DFT results

r²SCAN run on Zr11Co4Ga9 (Cmmm) finished: Ga 4p orbital occupancy per atom = 2.3, Ga 4p-band center vs. EF (occupied states) = -2.88 eV
r²SCAN run on TlSrVO4 (P212121) finished: O 2p orbital occupancy per atom = 4.9, occupied O 2p band center relative to the valence band maximum = -2.22 eV